Calculated properties

NaInNb(PO4)3 (space group R-3), temperature: 300
functional: HSE06
lattice thermal conductivity along the c axis at room temperature (BTE, HSE06): 0.97 W/mK

La2CCl (space group R-3m)
functional: r2SCAN
intermediate-to-maximum principal plasma frequency ratio: 1
solar absorptivity of a planar surface: 65 %
light transmittance τv of a layer of thickness 10 nm under daylight illumination: 66 %
plasmonic figure of merit −ε′/ε″ at 633 nm: 0.00
reflectivity at 633 nm: 24 %
reflectance contrast between polarisations at 633 nm: 10 points

SrBiSe2F (space group P21/m)
functional: r²SCAN+rVV10
modulus of rigidity (G): 14 GPa
modulus of elasticity: 38 GPa

Sb3Te2S (space group P-3m1)
functional: vdW-DF-cx
atomic volume: 29.3 Å3/atom

Ca2GaSn (space group Amm2)
functional: the bands' velocities (r²SCAN, with PBEsol's spin-orbit correction)
Drude plasma frequency calculated with r2SCAN: 2.56 eV

BaLaBi (space group I4/mmm)
functional: r2SCAN
B0: 31 GPa

InGa2Sb3 (space group Cc)
functional: HSE06+D3
atomic volume: 29.4 Å3/atom

CaNi4O6 (space group Cmcm)
functional: r2SCAN
ΔEf: -1.48 eV per atom

Nb4N5 (space group I4/m)
functional: r²SCAN+DMFT at 600 K, paramagnetic, with an assumed rate for phonons
remark: with mostly assumed scattering
DMFT resistivity at 600 K: 31 μΩ-cm
DFT+DMFT thermopower S(600 K): 4.8 μV K⁻¹

CuMg2GaTe4 (space group I-42m)
functional: r2SCAN
net spin moment: 0.00 μB per atom

Ti2NbBi (001) surface (space group P42/mmc)
functional: LDA
E_surf: 1.66 J/m2

ZrFe3Si2 (30-31) surface (space group P6/mmm)
functional: r2SCAN
work function Φ: 4.12 eV